| compound | case | theory | remark | X-ray absorption cross-section σ at O K-edge peak 1 of 3 [Mb] | O K-edge XANES peak height (absolute cross section, 2nd of 3 peaks) [Mb] | oxygen K-edge X-ray absorption cross section at peak 3 of 3 [Mb] |
|---|---|---|---|---|---|---|
| a-InGaZnO4 model prepared by cooling at 270 K/ps | O atom (neighbours In at 2.05 Å (which has 5 O), In at 2.08 Å (5 O), Zn at 2.14 Å (5 O)), melt-quench model no. 4, without defects, 1 eV smearing, energy calibration from the experimental ZnO peak position | r²SCAN with a full core hole | not checked against measurements; a learned potential made the glass | 0.91 | 0.61 | 0.61 |